compound & space group & functional & calculated electronic band gap [eV] \\
\hline
Sn$_{3}$P$_{4}$ & R$\bar{3}$m & AM05 & 0.00 \\
Rb2Te5 & C2/m & GW (G0W0@r2SCAN) & 1.22 \\